Simulation summary

Task: estimate the r2SCAN+rVV10 result for CaLaRh (P3m1, No. 156).
Answer: permittivity at 633 nm (ε1) -1.1 and permittivity at 633 nm (ε2) 15

Task: estimate the r2SCAN meta-GGA result for ZrTiInAl (P4mm, No. 99).
Answer: permittivity at 633 nm (ε1) 1.8 and permittivity at 633 nm (ε2) 17

Task: estimate the r2SCAN meta-GGA result for Sc₃Cu₆Ga₅ (Immm, No. 71).
Answer: permittivity at 633 nm (ε1) -7.0 and permittivity at 633 nm (ε2) 15

Task: estimate the r2SCAN meta-GGA result for PtAg₆ (R3̄m, No. 166).
Answer: permittivity at 633 nm (ε1) -12 and permittivity at 633 nm (ε2) 9.0

Task: estimate the r2SCAN meta-GGA result for Hf₃V₈W (P3m1, No. 156).
Answer: permittivity at 633 nm (ε1) -1.9 and permittivity at 633 nm (ε2) 35

Task: estimate the r2SCAN meta-GGA result for MnCo₃C (Pm3̄m, No. 221).
Answer: permittivity at 633 nm (ε1) 11 and permittivity at 633 nm (ε2) 23

Q: What does r2SCAN meta-GGA give for TiSb (P2₁3, No. 198)?
A: The permittivity at 633 nm (ε1) is 6.5 and the permittivity at 633 nm (ε2) is 19.

Task: estimate the r2SCAN meta-GGA result for Sc₂CoNiGa₄ (Amm2, No. 38).
Answer: permittivity at 633 nm (ε1) -0.77 and permittivity at 633 nm (ε2) 19

Task: estimate the r2SCAN meta-GGA result for Mg₄Zn₅ (I4/mmm, No. 139).
Answer: permittivity at 633 nm (ε1) -34 and permittivity at 633 nm (ε2) 22

Q: What does r2SCAN meta-GGA give for WPd₇ (I4/mmm, No. 139)?
A: The permittivity at 633 nm (ε1) is -13 and the permittivity at 633 nm (ε2) is 30.

Task: estimate the r2SCAN meta-GGA result for Zr3OsCu (Cmcm).
Answer: permittivity at 633 nm (ε1) 0.09 and permittivity at 633 nm (ε2) 24

Task: estimate the r2SCAN meta-GGA result for Sr₃AuGa₃Ge₂ (P6̄2m, No. 189).
Answer: permittivity at 633 nm (ε1) -3.8 and permittivity at 633 nm (ε2) 33

Q: What does r2SCAN meta-GGA give for ScAgZnGa (F-43m)?
A: The permittivity at 633 nm (ε1) is -2.8 and the permittivity at 633 nm (ε2) is 19.

Q: What does r2SCAN meta-GGA give for Hf₂FeAl (P4/mmm, No. 123)?
A: The permittivity at 633 nm (ε1) is 11 and the permittivity at 633 nm (ε2) is 25.

Q: What does r2SCAN meta-GGA give for Ti₂NiN (Cmcm, No. 63)?
A: The permittivity at 633 nm (ε1) is 6.1 and the permittivity at 633 nm (ε2) is 22.

Task: estimate the r2SCAN meta-GGA result for ThRh₄B₄ (P4₂/nmc, No. 137).
Answer: permittivity at 633 nm (ε1) 3.7 and permittivity at 633 nm (ε2) 17

Task: estimate the r2SCAN meta-GGA result for SrLaPt₈B₂ (P6/mmm, No. 191).
Answer: permittivity at 633 nm (ε1) -2.3 and permittivity at 633 nm (ε2) 22

Task: estimate the r2SCAN meta-GGA result for VMnPd₂ (P4/mmm, No. 123).
Answer: permittivity at 633 nm (ε1) 10 and permittivity at 633 nm (ε2) 32

Q: What does r2SCAN meta-GGA give for La₂MgPd₃Ga₄ (P4̄m2, No. 115)?
A: The permittivity at 633 nm (ε1) is -7.3 and the permittivity at 633 nm (ε2) is 13.

Task: estimate the r2SCAN meta-GGA result for LaTaNbRu₂ (I4̄m2, No. 119).
Answer: permittivity at 633 nm (ε1) 4.8 and permittivity at 633 nm (ε2) 24

Task: estimate the r2SCAN meta-GGA result for FePt2 (P-62m).
Answer: permittivity at 633 nm (ε1) -2.4 and permittivity at 633 nm (ε2) 27

Q: What does r2SCAN meta-GGA give for Ti₂MoSn (Cmcm, No. 63)?
A: The permittivity at 633 nm (ε1) is 11 and the permittivity at 633 nm (ε2) is 25.

Task: estimate the r2SCAN meta-GGA result for Ca₂Ni₃Cu₄ (Fmmm, No. 69).
Answer: permittivity at 633 nm (ε1) -7.9 and permittivity at 633 nm (ε2) 16

Task: estimate the r2SCAN meta-GGA result for BaPd₂Si (Pmmn, No. 59).
Answer: permittivity at 633 nm (ε1) -2.5 and permittivity at 633 nm (ε2) 11